Simulation summary

| Crystal | System | Method | Remark | Result |
|---|---|---|---|---|
| clean Si(100) (p(2×2), buckled dimers) | one impact of a neutral 75 eV Ar atom, at normal incidence, lateral offsets 1.79 Å from Si at the top and 0.84 Å from Si 1.4 Å down from the top, surface at 0 K | r2SCAN molecular dynamics | the slab is thin for this impact; one trajectory, not a mean | maximum depth d_max of Ar below the topmost host atom (negative above it) 5.00 angstrom |
| Mo(110), with half a layer of O in threefold hollows (2×1) | one impact of a neutral 15 eV Ar atom, incident along the normal, aimed at a point 0.1 Å from the highest atom, which is O, on a line that passes 0.10 Å from O 1.1 Å above the top and 1.65 Å from Mo at the top, slab at 0 K | r2SCAN molecular dynamics | one trajectory, not a mean | maximum depth d_max of Ar below the topmost host atom (negative above it) -1.86 angstrom; closest approach d_min of the incident particle to any Mo atom 2.67 angstrom; closest approach d_min of the incident particle to any O atom 1.71 angstrom; maximum recoil energy of any Mo target atom 3.32 eV; maximum recoil energy of any O target atom 6.19 eV |
| clean Ge(100) (p(2×2), buckled dimers) | one impact of a neutral 15 eV Ar atom, normal incidence (polar angle 0°), aim point 0.1 Å from the centre of the widest inter-atomic gap at the top, impact parameters 1.88 Å to Ge 1.6 Å below the top and 0.26 Å to Ge 3.0 Å below the top, slab temperature 0 K | r2SCAN molecular dynamics | one trajectory, not a mean | maximum depth d_max of Ar below the topmost host atom (negative above it) 1.37 angstrom; closest approach d_min of the incident particle to any Ge atom 1.81 angstrom; maximum recoil energy of any Ge target atom 4.37 eV |
| clean TiN(100) surface | one impact of a neutral 15 eV Ar atom, at normal incidence, aiming point 0.1 Å from the highest-lying atom (N), impact line 0.10 Å from top N and 0.10 Å from Ti 2.2 Å deeper than the top, slab temperature 0 K | r2SCAN molecular dynamics | one trajectory, not a mean | maximum depth d_max of Ar below the topmost host atom (negative above it) -1.02 angstrom; closest approach d_min of the incident particle to any N atom 1.77 angstrom; closest approach d_min of the incident particle to any Ti atom 2.39 angstrom; maximum recoil energy of any Ti target atom 3.40 eV; maximum recoil energy of any N target atom 3.30 eV |